DFT results

Compound & Symmetry & System & Theory & Remark & Result \\
\hline
FeRhPtAl & #47 & at 4.5 GPa & DFT-PBEsol & - & magnetic moment per atom 0.93 μB per atom \\
InScSe$_{3}$ & #194 & - & DFT-PBE & - & calculated smallest valence-to-conduction band gap at the same k-point 0.203 eV \\
ZnCdTe$_{2}$ & #115 & - & r2SCANh & - & calculated E$_{g}$ 1.75 eV \\
KYSn2O6 & Fm-3m & - & AM05 & doubtful: it includes the strain energy of another functional's geometry & ΔE (vs. Amm2 phase) 175.7 meV atom⁻¹ \\